According to DFT-HSE06, the Vac_O-Al_Si complex in low quartz (silica) (μ_tot(q = +1) = 0 μB, μ_tot(q = 0) = 1 μB, q = 0 in a metastable atomic configuration) (remark: one charge is never the lowest (negative U); such values missed their lab check) has a lattice relaxation energy in charge state +1, starting from the relaxed structure of charge state 0 of 1.79 eV.
At the DFT-PBEsol level, the band of the symmetric C-H stretch of CH2 bonded to O and Ru (one mode per cell) at the reacting site after the step OMe* → H2C=O* + H* (earlier: OMe is adsorbed alone) on bare Ru(0001) (1.0 nm² cell) (remark: such values missed their lab check in r2SCAN+rVV10; the product may have lower forms) shows a harm. freq. of 2894 cm⁻¹.
According to DFT-r2SCAN, an O atom (bonded to 3 Ga; 2.63 Å from the defect) at an O vacancy with one H 3.2 Å away (charge -1; as H on metal; the missing O was bonded to 3 Ga; the metals nearest to the vacant site are Ga at 1.6 Å, In at 1.8 Å, Ga at 2.1 Å, Ga at 3.1 Å and Ga at 3.4 Å) in a-InGaO (In:Ga = 1:5) (remark: not checked against measurements; a learned potential made the glass; metals trap two of the electrons, and in HSE06 such forms are almost never as stable as charge +1; without the cell's charged background, about 0.2 eV higher per unit of positive charge; with the core hole its sign may differ) has an O 1s binding energy shift without final-state effects, relative to the O average in the defect-free film of 0.10 eV and an initial-state contribution to the O 1s binding energy shift, referenced to the same atom with no defect present of 0.06 eV.
According to r²SCAN+rVV10, tetragonal (P42/nmc) HfO2 with Gd on 12.5% of the cation sites and compensating vacancies on 3.12% of the O sites (clamped to the polar phase's (111) plane at 0% biaxial strain, in its own lowest orientation, one quasi-random Hf28Gd4O62 cell) (remark: the tetragonal cell is distorted, and is tetragonal only on average) has a Born effective charge Z* of Gd (average) of 4.02 e, a Born effective charge Z* of Hf (average) of 5.21 e and a Born effective charge Z* of O (average) of -2.61 e.
According to DFT-r2SCAN, an O atom (bonded to 1 In and 2 Ga; 3.56 Å from the defect) at interstitial H (charge +1; as a hydroxyl; nearest metals Ga at 2.5 Å, Ga at 2.5 Å, Zn at 2.6 Å, In at 2.7 Å and In at 2.7 Å) in amorphous In-Ga-Zn oxide (In:Ga:Zn = 2:1:2) (remark: not checked against measurements; a learned potential made the glass; includes a lasting rearrangement of the glass; without the cell's charged background, about 0.2 eV higher per unit of positive charge; with the core hole its sign may differ) has an O 1s binding energy shift without final-state effects, relative to the O average in the defect-free film of 0.40 eV and an initial-state contribution to the O 1s binding energy shift, referenced to the same atom with no defect present of -0.14 eV.
At the DFT-r2SCAN level, an O atom (bonded to 4 In; 3.97 Å from the defect) at interstitial H (charge +1; as a hydroxyl; nearest metals In at 2.8 Å, In at 2.9 Å, In at 2.9 Å, In at 3.0 Å and In at 3.0 Å) in non-crystalline In–Ga–Zn oxide with [In]:[Ga]:[Zn] = 10:1:1 (remark: not checked against measurements; a learned potential made the glass; includes a lasting rearrangement of the glass; without the cell's charged background, about 0.2 eV higher per unit of positive charge; with the core hole its sign may differ) shows an O 1s binding energy shift without final-state effects, relative to the O average in the defect-free film of 0.27 eV and an initial-state contribution to the O 1s binding energy shift, referenced to the same atom with no defect present of 0.03 eV.
At the HISS level, vanadium at the Ti position in anatase titanium dioxide (space group No. 141) (overall spin moment 0 μB when the defect charge is +1, 1 μB when it is 0) (remark: the host also self-traps holes; such values missed their lab check) shows an E_em for hole capture at q = 0 (vertical, if radiative) of 1.07 eV and a vertical photoionisation energy for hole release from charge state +1 of 3.36 eV.
According to DFT-r2SCAN, a Ga atom (bonded to 4 O; 3.23 Å from the defect) at an O vacancy holding one H (charge +1; as H on metal; the missing O was bonded to 1 In, 1 Ga and 1 Zn; nearest metals Zn at 2.0 Å, Ga at 2.0 Å, In at 2.9 Å, Ga at 3.1 Å and Ga at 3.2 Å) in non-crystalline In–Ga–Zn oxide with [In]:[Ga]:[Zn] = 1:2:1 (remark: such values missed their lab check; a learned potential made the glass) has a C_Q (e²qQ/h) of ⁷¹Ga of 14.0 MHz and an EFG tensor asymmetry of 0.82.
According to transition-state theory on r²SCAN+rVV10, Cu_1 on Ag(100) (remark: this method missed its lab check on barriers) has a hopping rate per path in the easiest direction at 25 °C of 2.6 s⁻¹, a hopping rate per path in the easiest direction at 100 °C of 730 s⁻¹, a hopping rate per path in the easiest direction at 250 °C of 440000 s⁻¹ and a hopping rate per path in the easiest direction at 400 °C of 1.6e+07 s⁻¹.
At the PBEsol on rescaled r²SCAN geometries level, a free-standing 1.27 nm thick (10-10) film of Ti (space group P63/mmc) (10 atomic layers, both faces Ti-terminated and cut 0.85 Å above the next layer, 300 K, current along [0001]) (remark: not checked against measurements; functionals differ widely on its moments) shows a ballistic Landauer conductance per width of 9.46 G₀/nm, a ballistic conductance normalised to cross-sectional area of 0.583 ×10¹⁵ S/m², a (G_bal/A)/(G_bal/A)_bulk of 0.790, a bulk-normalized conductivity (CRTA, same τ as bulk) of 0.469 and a majority-spin fraction of the ballistic conductance of 55 %.
According to DD-PBE0 on HSE06 geometries, Ge on Al's site next to Si on Al's site in α-Al2O3 (space group R-3c) (charge -1, spin 1/2, about C3 symmetry, nucleus: O with 1 Si at 1.77 Å and 2 Al at 1.81 to 1.84 Å, 2.77 Å from the atom with the most spin, mean of 3 alike) (remark: this charge is never the stable one) has a ¹⁷O hyperfine coupling (A_xx + A_yy + A_zz)/3 of -28.4 MHz, an anisotropic ¹⁷O hyperfine coupling constant b (A∥ = a + 2b) of -4.09 MHz, a ¹⁷O NQCC of 4.80 MHz and a spin density integrated over the atom's Voronoi cell of 0.040 electrons.
According to rev-vdW-DF2, Al(CH3)2Cl adsorbed on the Al-terminated Al3Ta(110) surface pre-covered by 8.6 Cl nm⁻² (1.4 nm² of surface per periodic cell) (remark: the surface itself rearranges; an adsorbed state may be short-lived; the layer has a lower arrangement that the search missed; may include a further rebuilding of the surface) has a net Bader charge of the adsorbate of -0.85 e, an adsorption-induced work function change of -0.28 eV and an ω_max of the adsorbate (harmonic) of 3055 cm⁻¹.
At the rev-vdW-DF2//r²SCAN+rVV10 level, initially bare GaN(10-10), after replacing 1.0 N per nm² by 3 F each (0.99 nm² cell) shows a vacuum-level shift ΔE_vac from the unmodified surface, with the slab-interior potential as reference of 1.23 eV.
At the HSE06 (partly with r²SCAN force constants) + T-matrix and Boltzmann transport level, Ag_Ge in zinc-blende GeSi (ordered model, q = -1, n_def = 1×10²⁰ cm⁻³, T = 300 K, BTE-RTA without phonon-carrier scattering) (remark: the same calculation in r2SCAN missed its lab check on dopants that give free carriers; rough, as its electronic state depends on the k-points; the real, disordered material conducts heat much less well; the force constants are rough) shows an upper cutoff frequency for 50% of the cumulative phonon thermal conductivity of 1.3 THz and a phonon mean free path at 50% cumulative thermal conductivity of 220 nm.
At the G0W0@ωB97X-D3(BJ)//ωB97X-D3(BJ) level, gaseous W(CO)5 (name: pentacarbonyltungsten) (remark: not checked against measurements) shows a binding energy of the occupied level numbered 13 from the HOMO, degenerate sets counted once of 34.8 eV.
At the RPBE ΔSCF on r²SCAN+rVV10 geometries level, a C atom (bonded to 3 H and N; C-N 1.47 Å; one of 4 alike) of intact adsorbed Sn(NMe2)4 on bare C54-TiSi2(001) (coverage 0.64 per nm²) (remark: its lab check passed, but had no case like this; the thin slab distorts; the surface is metastable, as it has a lower form; partly dissociated, with a bond stretched by over 18%; at best metastable, as a reacted form is lower) shows a C 1s BE (vs. E_F, one-point calibration to experiment) of 285.40 eV.
According to r²SCAN on HSE06 geometries, Nb on Hf's site next to a vacancy of O in monoclinic HfO2 (space group P21/c) (charge +2, spin 1/2, on the O site with 3 Hf at a mean 2.08 Å, about C1 symmetry, nucleus: Hf with 7 O at 2.04 to 2.30 Å, 3.48 Å from the atom with the most spin) has a spin density integrated over the atom's Voronoi cell of 0.005 electrons.
At the r²SCAN with semicore states level, an O atom (bonded to 2 In and 2 Zn at 1.94 to 2.47 Å) in amorphous In-Ga-Zn oxide (In:Ga:Zn = 2:1:3) (defect-free, quenched sample 6) (remark: such values missed their lab check; a learned potential made the glass) shows an oxygen-17 quadrupolar coupling C_Q of -2.83 MHz.
At the DFT-r2SCAN level, Mg on Zr's site next to Si on Zr's site in monoclinic ZrO2 (space group P21/c) (charge -2, C1 symmetry, local vibrational mode: the 3rd highest of 3, mainly a stretch of O-Si) (remark: its lab check passed, but had no case like this; the structure may be metastable in r2SCAN) shows an isotopic shift Δν in the harmonic approximation (³⁰Si relative to ²⁸Si at the Si atom of the defect) of -6.0 cm⁻¹ and a harmonic isotopic shift on replacing ¹⁶O with ¹⁸O at a site 1.65 Å from the defect's Si of -28.1 cm⁻¹.
According to ωB97X-D3(BJ), the protolytic elimination of HF from TiF4 + CH3SH to form Ti(CH3S)F3 in the gas phase has a r(Ti–F) of the reacting bond in the first reactant of 1.74 angstrom, a Mayer bond order of the first reactant's reacting titanium–fluorine bond of 0.98, a q(Ti) (Hirshfeld, reactant 1) of 0.84 e, a reacting H-S bond distance in reactant 2 of 1.34 angstrom and a Mayer bond order in reactant 2 of the H–S bond involved in the reaction of 0.98.
According to r²SCAN+rVV10 on r²SCAN geometries, the recoil ejection of O from the surface of W(110), with half a layer of O in threefold hollows (2×1) (kick 25° from the outward normal at a random open azimuth to the O atom, which has 3 O-W bonds to the surface and is outermost, 1.13 nm² cell at 0 K) (remark: the same calculation in r2SCAN missed its lab check on differences between elements' cohesive energies) has an energy cost of removing a neutral oxygen atom with all atomic positions fixed of 7.50 eV.
At the harmonic transition-state theory on optB88-vdW//rev-vdW-DF2 level, the reaction cyclo[CCH(O)CHCHCH]* → cyclo[C(O)CCHCHCH]* + H* on Cu(111) (remark: the same calculation in rev-vdW-DF2 missed its lab check on barriers) shows a log₁₀ of the forward rate constant k_f (s⁻¹) at 200 °C of 9.2, a log₁₀ of the forward rate constant k_f (s⁻¹) at 300 °C of 10.0, a log₁₀ of the forward rate constant k_f (s⁻¹) at 400 °C of 10.5 and a base-10 logarithm of the per-site reverse rate constant in s⁻¹ at 300 °C and unit coverages of 7.9.
According to optB86b-vdW on r²SCAN geometries, Pd migration by the vacancy mechanism in Ni2Si (space group Pnma) (on Ni's site, paired with a vacancy of Ni, axes b < a < c, rich limits set by the pure elements or spontaneous vacancies, ignoring other compounds) (remark: the same calculation in r2SCAN missed its lab check; diffusion in real samples may be far faster) has a Ni-rich activation energy for diffusion via equilibrium vacancies of 2.38 eV and a Si-rich activation energy for diffusion via equilibrium vacancies of 1.58 eV.
According to BEEF-vdW on rescaled rev-vdW-DF2 geometries, Sc in place of one Al atom 2.2 Å below the Al/Rh-terminated RhAl(110) surface (remark: the same calculation in rev-vdW-DF2 missed its lab check on pure metals) has a reaction energy ΔE for host + Sc(s) → Sc-substituted host + Al(s) of 0.11 eV and a solute segregation energy (zero at the corresponding site 4.3 Å deep, negative where this site is more stable) of -0.01 eV.
At the r²SCAN+rVV10 + harmonic transition-state theory on rescaled r²SCAN geometries and vibrations level, P migration by the interstitial mechanism in Pd (space group Fm-3m) (under 1 bar of P2, as if the solution stayed dilute and no compound formed) (remark: not checked against measurements; run without spin, though r2SCAN would give the crystal moments; beyond the dilute limit, so only a formal value) shows a log₁₀ of the permeability Φ (atoms m⁻¹ s⁻¹) at 100 °C of 30.1, a log₁₀ of the permeability Φ (atoms m⁻¹ s⁻¹) at 400 °C of 24.8 and a log₁₀ of the permeability Φ (atoms m⁻¹ s⁻¹) at 800 °C of 22.4.
At the DD-r²SCAN level, N on Ge's site next to Sn on Ge's site in diamond-cubic Ge (space group Fd-3m) (in its lowest form at each charge) shows a trap level E_t − E_v (0/-1) of 0.40 eV, a pressure coefficient of the (0/-1) transition level relative to the valence band maximum of 16 meV/GPa and a pressure coefficient of the depth of the (0/-1) charge transition level below the conduction band edge of 32 meV/GPa.
According to DFT-r2SCAN, an H atom (of a hydroxyl; nearest O at 1.002 and 1.64 Å; its O has Zn at 2.08 Å (which has 4 O), In at 2.25 Å (5 O), In at 2.39 Å (6 O)) at interstitial H (charge -1; as a hydroxyl; nearest metals In at 2.6 Å, Zn at 2.6 Å, In at 2.6 Å, In at 2.9 Å and Zn at 2.9 Å) in a-InZnO (In:Zn = 1:1) (remark: such values missed their lab check, which had only other elements; a learned potential made the glass; metals trap two of the electrons, and in HSE06 such forms are almost never as stable as charge +1; includes a lasting rearrangement of the glass) has a ²H C_Q of 0.187 MHz and an EFG tensor asymmetry of 0.03.
According to HSE06 ΔSCF on r²SCAN+rVV10 geometries, an F atom (bonded to C; one of 6 alike) of intact adsorbed hexafluoroacetylacetone (enol) on bare, unpassivated (110) InP (surface concentration Γ = 0.68 nm⁻²) (remark: its lab check passed, but had no case like this) has a F 1s core-level binding energy (CLBE, from the surface's pre-adsorption vacuum level, aligned to one measured peak) of 692.60 eV.
According to HISS, a Si vacancy near the interface of SiO2 on the (11-20) face of 4H-SiC (4H-SiC side of interface 1, depth 5.3 Å, site with 4 C neighbors) (remark: one site in one model; a metastable level in HSE06; the defect moves or rebonds away from this site; the same calculation in HSE06 missed its lab check) has a thermodynamic transition level ε(+1/0) relative to the 4H-SiC valence band maximum of 2.38 eV and a thermodynamic transition level ε(0/-1) relative to the 4H-SiC valence band maximum of 1.86 eV.
At the LAK on r²SCAN geometries level, GaAlAs2 (P-4m2) doped with zinc to 6.8×10²⁰ cm⁻³ (6.25% of the gallium sites) (atomically ordered alloy, neutral dopants on a regular lattice, r2SCAN cell of the dopant-free crystal, SOC off) (remark: not checked against measurements) shows a hole–dopant scattering potential (rms matrix element × cell volume) for states 0.55 Å⁻¹ apart and 0.21 eV from the band edge of 9 eV Å³.
According to RPBE ΔSCF on r²SCAN+rVV10 geometries, a surface Ta atom (bonded to H and 3 N; level with the adsorbate-free surface's top heavy atom; one of 2 alike) beside reacted EtSH (split into C2H5 (on Ta), S (on Ta) and H (on Ta)) on bare θ-TaN(0001), ending in Ta (coverage 1.12 per nm²) (remark: its lab check passed, but had no case like this; the surface is metastable, as it has a lower form; its calibration, in a metal, may not carry over; other products may be lower) has a Ta 4f7/2 BE (vs. E_F, one-point calibration to experiment) of 22.67 eV.
At the HSE06 on r²SCAN geometries level, a Ga atom (with a share of the trapped electrons; neighbours O at 1.87, 1.87 and 1.89 Å; nearest metal Ga at 2.64 Å; 1.59 Å from the defect) at an O vacancy (charge 0; the missing O was bonded to 1 In and 2 Ga; nearest metals Ga at 1.6 Å, Ga at 1.6 Å, In at 2.3 Å, Ga at 3.5 Å and Ga at 3.8 Å) in non-crystalline In–Ga–Zn oxide with [In]:[Ga]:[Zn] = 2:3:1 (remark: such values missed their lab check; a learned potential made the glass) shows a C_Q (e²qQ/h) of ⁷¹Ga of -6.9 MHz and an EFG tensor asymmetry of 0.44.